Within r2SCAN meta-GGA, an interstitial N2 molecule in a-InZnO with In:Zn = 5:1 (remark: a learned potential made the glass; not checked against measurements; a lower hop is often missed; one hop doesn't show how mobile it is) is found to have a standard deviation of the lowest single-hop N2 migration barrier over void-adjacent sites in charge state 0 of 0.83 eV.